Calculated properties

Formula, Symmetry, System, Functional, Remark, Substitution energy E_sub [eV]
monoclinic ordered Cd0.5Zn0.5O, Cm, "Sn atom occupying a Cd lattice site (site 4 of 4), substituted fraction x = 1/8", hybrid DFT (HSE06), doubtful: it includes the strain energy of another functional's geometry, 0.23
tetragonal Nb6VPd, I4/mmm, "Ni atom occupying a Pd lattice site, substituted fraction x = 1/4", hybrid DFT (HSE06), doubtful: it includes the strain energy of another functional's geometry, 0.79
Sr2N2I, C2/c, "P substituting for N, 1 in 12", DFT-LDA, doubtful: it includes the strain energy of another functional's geometry, 0.84
1T-platinum(IV) sulfide, -, "Ga atom occupying a Pt lattice site, substituted fraction x = 1/9", hybrid DFT (HSE06), doubtful: it includes the strain energy of another functional's geometry, 0.53